DFT results

PBEsol on r2SCAN geometries predicts that the recoil ejection of F from the surface of Cl/Si(100)-(2×1) (1 Cl per dimer atom, then Cl → F at 6.8 nm⁻²) (primary knock-on atom F in the topmost position, 1 F–Si bond to the slab, directed along the normal toward vacuum, 1.18 nm² cell, 0 K) (remark: the same calculation in r2SCAN missed its lab check on differences between elements' cohesive energies) has a frozen-atom removal energy (to take neutral F far away with every atom frozen) of 6.09 eV. PBE0-D3(BJ)/SMD//B3LYP-D4 gives the aqueous cleavage of the Y-O bond of Y(OH)2(H2O)-OSi(OH)3 (a cluster model of a silicate of Y) by H2O2 (keeping its O-O bond) (3 further explicit waters, etchant at 1 mol/L, a path on which the metal first binds the new group) (remark: this method missed its lab check; the change with temperature is unreliable; the metal has fewer neighbors than in many solids, so may react far more easily than its film; the metal may hold too few waters; ωB97M-V's barriers on metals are below measured ones; forms with a further bridge, which can be much lower, were left out) a log10 of the Eyring rate per bond in s⁻¹ (80 °C, 1 mol/L of etchant) of 5.7. r2SCAN+rVV10 gives a surface Ir atom (bonded to 9 Ir, and to C of the adsorbate; 0.1 Å above the adsorbate-free surface's top heavy atom) beside intact adsorbed (1,3-cyclohexadiene)(methylcyclopentadienyl)iridium on bare (111)-oriented iridium surface (surface concentration Γ = 0.98 nm⁻²) (remark: partly dissociated, with a bond stretched by over 18%) a shortest bond length Ir-Ir of 2.67 Å, a longest bond length Ir-Ir of 2.85 Å and a bond length Ir-C (to the adsorbate) of 2.10 Å. PBEsol (partly with r2SCAN force constants) + T-matrix and Boltzmann transport gives N-site H (H_{N}) in beta-silicon nitride (site: N 2c (3-fold axis), charge state: +2, 1E20 defects/cc, w/o free-carrier scattering, directional avg.) (remark: the same calculation in r2SCAN missed its lab check on dopants that give free carriers; the defect's scattering is probably a little low; this method makes the pure crystal's conductivity far too high; rough, as a distortion around the defect is nearly unstable) an added thermal resistivity at 300 K of 6.4 m K/kW. CCSD(T)//ωB97X-D3(BJ) gives the gas-phase dissociation MoO2(NH2) → MoO2 + NH2 (remark: not checked against measurements; some of this molecule's thresholds have a large triples correction) a bond dissociation energy at 0 K of 4.26 eV. r2SCAN with half a core hole predicts that the mean spectrum of 8 random O atoms in amorphous In2O3 (defect-free, quenched sample 3, 1 eV broadening, energy scale calibrated to ZnO's measured peak) (remark: not checked against measurements; a learned potential made the glass) has a peak cross-section of the O K-edge absorption (1st of 2 peaks) of 1.05 Mb and a peak cross-section of the O K-edge absorption (2nd of 2 peaks) of 0.79 Mb. PBEsol predicts that Ti migration by the vacancy mechanism in zinc-blende InP (F-43m) (path: the lowest for long-range travel, on In's site, paired with a vacancy of In, charge -2) has a migration barrier of 1.36 eV. r2SCAN+rVV10 gives Se-site C (C_{Se}) in Ge₄Se₃S (P-1) (ordered-alloy cell, site 2i, Ge coordination number 3, mean interatomic distance to these Ge atoms 2.57 Å) a Bader charge of the C atom (defect charge 0) of -1.31 e, a Bader charge of the C atom (defect charge -1) of -1.46 e and a Bader charge of the C atom (defect charge -2) of -1.52 e.